Simulation summary

r2SCAN+rVV10 run on Nb3S4 in P-3m1 finished: layer strain upon isolation from the bulk = 0.0 %, center-to-center distance between adjacent layers in the bulk = 12.76 Å, closest atomic contact between neighboring layers = 3.54 Å
r2SCAN+rVV10 run on AsP in P-3m1 finished: layer strain upon isolation from the bulk = -0.4 %, center-to-center distance between adjacent layers in the bulk = 4.60 Å, closest atomic contact between neighboring layers = 3.78 Å
r2SCAN+rVV10 run on rhombohedral yttrium tribromide (YBr3) in R-3 finished: layer strain upon isolation from the bulk = 0.4 %, center-to-center distance between adjacent layers in the bulk = 6.33 Å, closest atomic contact between neighboring layers = 3.91 Å
r2SCAN+rVV10 run on monoclinic AgV4S8 in Pm finished: layer strain upon isolation from the bulk = 0.0 %, center-to-center distance between adjacent layers in the bulk = 13.01 Å, closest atomic contact between neighboring layers = 3.46 Å
r2SCAN+rVV10 run on rhombohedral palladium monotelluride (PdTe) in R-3m finished: layer strain upon isolation from the bulk = -2.0 %, center-to-center distance between adjacent layers in the bulk = 6.52 Å, closest atomic contact between neighboring layers = 3.56 Å
r2SCAN+rVV10 run on monoclinic TiTaSe4 in P2/m finished: layer strain upon isolation from the bulk = 0.0 %, center-to-center distance between adjacent layers in the bulk = 6.19 Å, closest atomic contact between neighboring layers = 3.65 Å
r2SCAN+rVV10 run on Mo(PO4)2 in P-3m1 finished: layer strain upon isolation from the bulk = 0.0 %, center-to-center distance between adjacent layers in the bulk = 5.65 Å, closest atomic contact between neighboring layers = 2.91 Å
r2SCAN+rVV10 run on trigonal Gd2GeCl2 in P-3m1 finished: layer strain upon isolation from the bulk = -0.4 %, center-to-center distance between adjacent layers in the bulk = 9.11 Å, closest atomic contact between neighboring layers = 3.64 Å
r2SCAN+rVV10 run on monoclinic tantalum disulphide (TaS2) in C2/m finished: layer strain upon isolation from the bulk = 0.0 %, center-to-center distance between adjacent layers in the bulk = 5.94 Å, closest atomic contact between neighboring layers = 3.44 Å
r2SCAN+rVV10 run on trigonal Ca2In2S5 in P-3m1 finished: layer strain upon isolation from the bulk = -0.3 %, center-to-center distance between adjacent layers in the bulk = 16.07 Å, closest atomic contact between neighboring layers = 3.76 Å
r2SCAN+U+rVV10 run on orthorhombic ordered VOBr0.5Cl0.5 in Pmm2 finished: layer strain upon isolation from the bulk = 0.0 %, center-to-center distance between adjacent layers in the bulk = 8.17 Å, closest atomic contact between neighboring layers = 3.76 Å
r2SCAN+rVV10 run on Y3Zr2N4 in P-3m1 finished: layer strain upon isolation from the bulk = -0.3 %, center-to-center distance between adjacent layers in the bulk = 13.97 Å, closest atomic contact between neighboring layers = 3.73 Å
r2SCAN+rVV10 run on tetragonal CaLaCu in I4mm finished: layer strain upon isolation from the bulk = -1.0 %, center-to-center distance between adjacent layers in the bulk = 6.71 Å, closest atomic contact between neighboring layers = 4.11 Å
r2SCAN+rVV10 run on rhombohedral Ba8Au3Zn in R-3m finished: layer strain upon isolation from the bulk = 0.9 %, center-to-center distance between adjacent layers in the bulk = 7.37 Å, closest atomic contact between neighboring layers = 4.67 Å